First-principles data

At the DFT (PBE) level, Ag6LiInS4 (I222) shows an E_f of -0.3 eV/atom.

At the DFT-LDA level, AlB10N12Sc (#44) (remark: doubtful: it includes the strain energy of another functional's geometry) shows an E_f of -1.5 eV/atom.

At the PET-MAD-S 1.6+D3(BJ) (machine-learned potential) level, BiBr6Sb (#5) shows an E_f of -1.0 eV/atom.

According to MACE-MPA-0 (machine-learned potential), AsGa2P (#12) has an E_f of -0.2 eV/atom.

According to rev-vdW-DF2, MoS4Se4W3 (#6) has an E_f of -0.8 eV/atom.

At the DFT-LDA level, Cd4MgSSe5Zn (#6) shows an E_f of -0.7 eV/atom.

At the MACE-MPA-0 (machine-learned potential) level, Mo3B2 (P4/mbm) shows an E_f of -0.4 eV/atom.

According to r²SCAN+D3(BJ)+SOC, S3Se3Sn2Ta (#8) (remark: doubtful: it includes the strain energy of another functional's geometry) has an E_f of -0.7 eV/atom.